DFT results

[RPBE on r2SCAN geometries] In on Ti's site in amorphous TiSi, mean over sites (remark: not checked against measurements; a learned potential made the glass; only 2 sites gave a value; sites were chosen for an easy hop of the host's atom): vacancy exchange barrier with a neighboring Ti vacancy = 0.23 eV, relative activation energy for vacancy hopping vs Ti (barrier difference less binding) = -0.67 eV
[r²SCAN] Sb on Ti's site in amorphous Ti38B25N37, mean over sites (remark: not checked against measurements; a learned potential made the glass; sites were chosen for an easy hop of the host's atom): vacancy exchange barrier with a neighboring Ti vacancy = 0.96 eV